optB88-vdW//rev-vdW-DF2 run on Ti(C6H6) adsorbed on the Si/Ti termination of Ti5Si3(0001) (remark: the same calculation in rev-vdW-DF2 missed its lab check; the program warned about an electronic state) finished: formation energy with Ti(s), CH4(g) and H2(g) as reference states = 4.09 eV
ωB97M(2) with measured sublimation enthalpies and rev-vdW-DF2's formation energy of the solid run on reaction TaCp(CO)4(g) + 2 SiH4(g) → TaSi2(s) + 5/2 C2H4(g) + 4 CO(g) + 3/2 H2(g) (remark: the same calculation in ωB97M-V missed its lab check) finished: enthalpy of reaction at 298 K = 1.18 eV
LAK on r²SCAN geometries run on a-InZnO (In:Zn = 2:1), In atom (bonded to 5 O; 3.42 Å from the defect) at an O vacancy (charge +2; the missing O was bonded to 3 In; nearest metals In at 2.0 Å, In at 2.5 Å, In at 3.4 Å, In at 3.5 Å and In at 3.7 Å) (remark: such values missed their lab check, which had only other elements; a learned potential made the glass) finished: ¹¹⁵In nuclear quadrupole coupling constant (C_Q) = 140 MHz
r²SCAN on HSE06 geometries run on monoclinic HfO2 [P21/c], In–Ta complex (In_{Hf}–Ta_{Hf}), charge +1, spin 1/2, about C1 symmetry, nucleus: O with 3 Hf at 2.03 to 2.16 Å, 2.74 Å from the atom with the most spin (remark: in a test radical the isotropic part was over 25% off the all-electron value) finished: Fermi contact hyperfine coupling a_iso of ¹⁷O = -13.5 MHz, anisotropic ¹⁷O hyperfine coupling constant b (A∥ = a + 2b) = -14.0 MHz